{"compound": "CsNa2TaSe2S2", "space_group": "Fmm2", "method": "DFT-LDA", "remark": "doubtful: it includes the strain energy of another functional's geometry", "energy of mixing from CsNa2TaS4 and CsNa2TaSe4 in the I-42m structure [meV/atom]": -7.300}